Formula  Space group  Case  experimental value  Functional  Remark  Defect formation enthalpy ΔHf [eV]
HgCd2Te3  I-4m2, tetragonal  neutral missing Hg atom, 30-atom host supercell, chemical potentials taken from the elemental phases  -  PBEsol  -  1.79
Zn3MgO4  P3m1, trigonal  neutral Mg self-interstitial, 32-atom host supercell, chemical potentials taken from the elemental phases  -  r2SCAN  doubtful: the cell, or its vacuum, may be too small for this result  1.90
Al3AgLi2O6  C2/m, monoclinic  neutral Li-on-Al antisite (site 1 of 2), 36-atom host supercell, chemical potentials taken from the elemental phases  -  SevenNet-l3i5 (machine-learned potential)  -  4.27
body-centered cubic Li  -  neutral monovacancy, 54-atom host supercell, chemical potentials taken from the elemental phases  Li (bcc, Im-3m): vacancy formation energy 0.48 eV  TPSS  doubtful: it includes the strain energy of another functional's geometry  0.08